Computed values

Formula & Space group & System & Theory & Remark & Result \\
\hline
corundum (aluminium oxide) & - & Cu in an interstitial position adjacent to Ga replacing Al, charge +3, spin 1, about C1 symmetry, nucleus: O with 4 Al at 1.91 to 2.13 Å and 1 Cu at 1.92 Å, 1.92 Å from the atom with the most spin & PBEsol on HSE06 geometries & - & isotropic ¹⁷O hyperfine coupling a -15.0 MHz; axial ¹⁷O hyperfine coupling b (A∥ = a + 2b) -14.4 MHz; quadrupole coupling eQVzz/h of ¹⁷O -3.29 MHz; net spin on the atom (in its Voronoi cell) 0.162 electrons \\
monoclinic gallia & - & In replacing Ga adjacent to Be replacing Ga, charge +1, spin 1, on the Ga site with 4 O at a mean 1.84 Å and the Ga site with 6 O at a mean 2.00 Å, about C1 symmetry, nucleus: O with 1 Be at 1.76 Å, 1 Ga at 2.16 Å and 1 In at 2.26 Å, with the most spin & HSE06 & - & isotropic ¹⁷O hyperfine coupling a -28.1 MHz; axial ¹⁷O hyperfine coupling b (A∥ = a + 2b) -64.9 MHz; quadrupole coupling eQVzz/h of ¹⁷O -14.0 MHz; field-gradient asymmetry η 0.21; net spin on the atom (in its Voronoi cell) 0.916 electrons; net s spin on the atom (in its PAW sphere) 0.014 electrons \\
cubic Y2O3 & Ia-3 & F on O's site next to Hf on Y's site, charge -1, spin 1/2, on the Y site with 6 O at a mean 2.28 Å, about C1 symmetry, nucleus: O with 4 Y at 2.23 to 2.28 Å, 4.06 Å from the atom with the most spin & PBEsol on HSE06 geometries & - & isotropic ¹⁷O hyperfine coupling a -11.7 MHz; axial ¹⁷O hyperfine coupling b (A∥ = a + 2b) -2.83 MHz; quadrupole coupling eQVzz/h of ¹⁷O -0.81 MHz; net spin on the atom (in its Voronoi cell) 0.056 electrons \\
alpha-quartz SiO2 & P3221 & B on Si's site next to interstitial Na, charge -1, spin 1/2, about C1 symmetry, nucleus: O with 2 Si at 1.61 to 1.71 Å, 1.71 Å from the atom with the most spin & r2SCAN on HSE06 geometries & this charge is never the stable one; in a test radical the isotropic part was over 25% off the all-electron value & isotropic ¹⁷O hyperfine coupling a -123 MHz; axial ¹⁷O hyperfine coupling b (A∥ = a + 2b) -22.7 MHz \\
α-quartz germanium oxide & - & Mg replacing Ge, charge +1, spin 3/2, about C2 symmetry, nucleus: O with 2 Ge at 1.73 to 1.75 Å, 2.68 Å from the atom with the most spin, mean of 2 alike & HSE06 & a lower, rearranged state exists; the ground state is unsure & isotropic ¹⁷O hyperfine coupling a -1.63 MHz; axial ¹⁷O hyperfine coupling b (A∥ = a + 2b) -3.02 MHz; quadrupole coupling eQVzz/h of ¹⁷O -7.16 MHz; field-gradient asymmetry η 0.51; net spin on the atom (in its Voronoi cell) 0.046 electrons; net s spin on the atom (in its PAW sphere) 0.001 electrons \\
monoclinic ZrO2 & P21/c & Al on Zr's site next to a vacancy of O, charge +2, spin 1/2, on the O site with 3 Zr at a mean 2.09 Å, about C1 symmetry, nucleus: O with 3 Zr at 2.02 to 2.23 Å, 2.58 Å from the atom with the most spin & HSE06 & - & isotropic ¹⁷O hyperfine coupling a -14.9 MHz; axial ¹⁷O hyperfine coupling b (A∥ = a + 2b) -9.14 MHz; quadrupole coupling eQVzz/h of ¹⁷O -1.15 MHz; field-gradient asymmetry η 0.72; net spin on the atom (in its Voronoi cell) 0.051 electrons; net s spin on the atom (in its PAW sphere) 0.002 electrons \\
4H-SiC & P63mc & Ge on Si's site next to O on C's site, 4H polytype, charge +1, spin 1/2, on the hexagonal site of C and the quasi-cubic site of Si, about Cs symmetry, nucleus: O with 3 Si at 1.83 to 1.85 Å, part of the defect, 2.56 Å from the atom with the most spin & r2SCAN on HSE06 geometries & in a test radical the isotropic part was over 25% off the all-electron value & isotropic ¹⁷O hyperfine coupling a -189 MHz; axial ¹⁷O hyperfine coupling b (A∥ = a + 2b) -12.4 MHz \\
rutile SnO2 & P42/mnm & Ru on Sn's site, charge +1, spin 3/2, about D2h symmetry, nucleus: O with 3 Sn at 2.04 to 2.08 Å, 3.79 Å from the atom with the most spin, mean of 4 alike & r2SCAN on HSE06 geometries & in a test radical the isotropic part was over 25% off the all-electron value & isotropic ¹⁷O hyperfine coupling a -3.02 MHz; axial ¹⁷O hyperfine coupling b (A∥ = a + 2b) -0.68 MHz \\